Simulation summary

| formula | symmetry | case | method | result |
|---|---|---|---|---|
| Al$_{3}$Ga$_{2}$Mg$_{2}$(100) | C2/m | 14.2 Å thick film | vdW-DF-cx | theoretical band gap 0.0 eV |
| Nb$_{6}$Pd$_{3}$S$_{17}$Br | Cm | - | HISS | average DOS within approximately ±0.4 eV of the Fermi level 0.118 states/eV per atom |